Calculated properties

## Zn3SnSe3Te (space group P3m1, #156)
DFT-PBEsol results
remark: doubtful
⟨ε_∞⟩: 9.792
zero-frequency electronic refractive index (directional average): 3.129